First-principles data

second transition state in the aqueous cleavage of the Si-Si bond of SiH2(SiH3)-SiH3 (a cluster model of silicon) by water (helped by NH3), 3 further explicit waters, etchant at 1 mol/L, associative path; at this point: Si-Si breaks by B3LYP-D4/C-PCM -> Si–Si(leaving group) distance 2.850 Å, magnitude of the imaginary wavenumber 111 cm⁻¹
amorphous SiO2 with 4.1 OH per nm², etch step (*O)3SiF + SF4(g) → (*O)2SiF2 + *OSF3 (SF4 breaking the Si-O back bond), at the Si that starts bonded to F at 1.58, O at 1.60, O at 1.61 and O at 1.63 Å, whose 1.60 Å bond breaks, 1.45 nm² cell by transition-state theory on HSE06-D3(BJ)//r2SCAN+rVV10 (remark: r2SCAN+rVV10 missed its lab check on barriers; one patch of a glass that a learned potential made; one site of one small amorphous model; the reference surface relaxed to a lower form; the surface is metastable, as it has a lower form) -> log10 of the forward rate per vacant site (s⁻¹) from the gas at a reactant partial pressure of 1 Torr and 25 °C -9.8, log10 of the forward rate per vacant site (s⁻¹) from the gas at a reactant partial pressure of 1 Torr and 250 °C -5.3, log10 of the forward rate per vacant site (s⁻¹) from the gas at a reactant partial pressure of 1 Torr and 600 °C -2.8, base-10 logarithm of the first-order rate constant in s⁻¹ for reaction of the adsorbed reactant at 25 °C -6.5, base-10 logarithm of the first-order rate constant in s⁻¹ for reaction of the adsorbed reactant at 250 °C 1.3, base-10 logarithm of the first-order rate constant in s⁻¹ for reaction of the adsorbed reactant at 600 °C 5.4
gaseous PtOF, name: fluorooxoplatinum by ωB97M-V//ωB97X-D3(BJ) (remark: not checked against measurements) -> anion vertical electron detachment energy (VEDE) 3.56 eV
reaction [In(H2O)6]³⁺ + C4H13N3 ⇌ [In(C4H13N3)(H2O)3]³⁺ + 3 H2O in aqueous solution, ligand, in any protonation state: diethylenetriamine by ωB97M-V/SMD//B3LYP-D4 with no outer waters (remark: this method missed its lab check; the method's mean absolute error on like measurements is 8.1 log units) -> log₁₀ K_bind (25 °C) 25.8, standard reaction Gibbs energy at 25 °C -147.1 kJ/mol
aqueous-phase Si–O bond scission in the SiO2 cluster model Si(OSiH3)F2-OSiH3 by HF in the presence of H3PO4, 3 more waters included explicitly, 1 mol dm⁻³ etchant with its components already associated, proceeds associatively by PBE0-D3(BJ)/SMD//B3LYP-D4 (remark: this method missed its lab check) -> ΔG(separated reactants → reactant complex) at 25 °C 34.5 kJ/mol, activation free energy from the separated reactants to the first transition state (Si–F bond formation) at 25 °C 57.3 kJ/mol, free-energy difference at 25 °C (first intermediate, an adduct, minus separated reactants) 29.6 kJ/mol, relative free energy at 25 °C of the adduct formed as the second intermediate, with the sum of the isolated reactants set to zero 40.0 kJ/mol, relative Gibbs energy of TS3 (Si-O scission, 25 °C, separated reactants = 0) 50.6 kJ/mol, Gibbs free energy of the product complex relative to the separated reactants at 25 °C 35.8 kJ/mol
wurtzite GaN in P63mc, interstitial O, in its lowest form at each charge by HSE06 (remark: not checked against measurements) -> transition level ε(0/2-) measured from the VBM 2.82 eV, pressure coefficient of the (0/-2) transition level relative to the valence band maximum 1 meV/GPa, pressure coefficient of the energy separation from the (0/-2) level up to the CBM 37 meV/GPa
Ag(111) + 3.5 Cl nm⁻² (terrace), etch step *AgCl + *Cl → AgCl2(g) (the Ag is an adatom, and takes Cl from the terrace), 1.15 nm² slab cell by rev-vdW-DF2//r2SCAN+rVV10 (remark: not checked against measurements; the product is barely a minimum) -> reaction energy to the adsorbed products, before desorption -0.01 eV
gaseous PI2, name: phosphorus diiodide by binary-encounter-Bethe (BEB) theory on Hartree-Fock orbitals with an ωB97M-V threshold (remark: not checked against measurements) -> total electron-impact ionization cross section at 10 eV 0.289 Å², total electron-impact ionization cross section at 12 eV 1.65 Å², total electron-impact ionization cross section at 15 eV 4.33 Å², total electron-impact ionization cross section at 20 eV 7.94 Å², total electron-impact ionization cross section at 30 eV 11.9 Å², total electron-impact ionization cross section at 50 eV 14.0 Å²